Calculated properties

the vapor-phase conversion of Ru(CH<sub>2</sub>CHCH<sub>2</sub>)<sub>2</sub> into Ru(CH<sub>2</sub>CHCH<sub>2</sub>)<sub>2</sub>(SiH<sub>3</sub>)<sub>2</sub> via Si<sub>2</sub>H<sub>6</sub> oxidative addition was studied in transition-state theory with Eckart tunneling on ωB97M-V//ωB97X-D3(BJ) (remark: this method missed its lab check on rates; in ωB97M-V at 300 °C it's limited by collisions, so only an upper bound; overstated, as the saddle lies below the reactants; may be far slower at low pressure), where its log10 k<sub>HPL</sub> at 100 °C (k in cm³/molecule/s) equals -9.5, its log10 k<sub>HPL</sub> at 200 °C (k in cm³/molecule/s) equals -9.4, its log10 k<sub>HPL</sub> at 300 °C (k in cm³/molecule/s) equals -9.4 and its log10 k<sub>HPL</sub> at 400 °C (k in cm³/molecule/s) equals -9.4.

Within transition-state theory with Eckart tunneling on PBE0-D3(BJ)//ωB97X-D3(BJ), the gas-phase abstraction Ru(acac)2(CO)2 + CH3 → Ru(CH3C(O)CHC(CH2)O)(acac)(CO)2 + CH4 (acac: acetylacetonate) (remark: not checked against measurements) is found to have a log10 k<sub>HPL</sub> at 100 °C (k in cm³/molecule/s) of -16.0, a log10 k<sub>HPL</sub> at 200 °C (k in cm³/molecule/s) of -15.6, a log10 k<sub>HPL</sub> at 300 °C (k in cm³/molecule/s) of -15.2 and a log10 k<sub>HPL</sub> at 400 °C (k in cm³/molecule/s) of -14.9.